Computed values

r²SCAN predicts that NdPtIn (P-62m, No. 189) has a net spin moment of 1.2 Bohr magnetons per atom.

r2SCAN+rVV10 predicts that the (11-20) Co2AgAl surface (P-6m2, No. 187) (5.3 Å film) has a net spin moment of 0.8 Bohr magnetons per atom.

LDA predicts that MnAuCuAl (F-43m, No. 216) has a net spin moment of 0.9 Bohr magnetons per atom.

HSE gives Co5GaBC (Imm2, No. 44) (remark: doubtful: it relaxed to a cell whose proportions differ from the given one's by over 8%) a net spin moment of 0.8 Bohr magnetons per atom.

HSE predicts that the (1 0 0) Co3Pt surface (I4/mmm, No. 139) (5.4 Å film) (remark: doubtful: the cells may be in different spin or electronic states, so their differences needn't come from the stated change) has a net spin moment of 1.7 Bohr magnetons per atom.

r2SCAN+rVV10 predicts that the (0001) CoNi2Al2 surface (R-3m, No. 166) (9.7 Å film) has a net spin moment of 0.2 Bohr magnetons per atom.

HSE predicts that the (0 1 0) K2VCl3F surface (Immm, No. 71) (12.2 Å film) (remark: not the ground state) has a net spin moment of 0.4 Bohr magnetons per atom.

GGA-PBEsol predicts that Li14Cu2O9 (P-3) has a net spin moment of 0.1 Bohr magnetons per atom.

sX-LDA gives CsTiTe2 (C2/c, No. 15) a net spin moment of 0.2 Bohr magnetons per atom.

r²SCAN predicts that the (1 0 0) CaMnFeGe2 surface (I-4m2, No. 119) (5.8 Å film) has a net spin moment of 1.0 Bohr magnetons per atom.

HISS gives the (10-10) CsVMo2O8 surface (P-3m1, No. 164) (9.8 Å film) a net spin moment of 0.2 Bohr magnetons per atom.

HSE predicts that Ti4Zr2CoRh5 (I4/mmm, No. 139) has a net spin moment of 0.1 Bohr magnetons per atom.

HSE gives CaFeO2Cl (C2/m) a net spin moment of 1.0 Bohr magnetons per atom.

HSE gives the (1 1 0) WIr3Co2 surface (C2/m, No. 12) (10.1 Å film) a net spin moment of 0.8 Bohr magnetons per atom.

LDA predicts that VMn2Ga (Fm-3m) (remark: doubtful) has a net spin moment of 0.5 Bohr magnetons per atom. Experimentally, it has a saturation moment per atom of 0.415 μB (L2_1).

r2SCAN+rVV10 predicts that the (1 1 0) Ga2V2O7 surface (C2/m, No. 12) (4.9 Å film) has a net spin moment of 0.2 Bohr magnetons per atom.